Calculated properties

1. La₄LuScO₉ (Cm, monoclinic), Cl-for-O substitution (site 1 of 9), 1/18 substitution: MACE-MPA-0 (machine-learned potential) substitution energy 1.80 eV
2. ordered NiSe₁.₅S₀.₅ (C2/m, monoclinic), isolated sheet, 2 ML: r2SCAN+D3(BJ) work function φ 5.20 eV
3. LaNiCuSi₂ (P4/nmm, tetragonal), (100) slab, 6.1 Å slab: HSE06 density of states within about 0.2 eV of the Fermi energy 0.461 states/eV per atom
4. Zr2WGe2 (P4/mbm), (100) surface, 10.2 Å film: r2SCAN+SOC work function φ 3.96 eV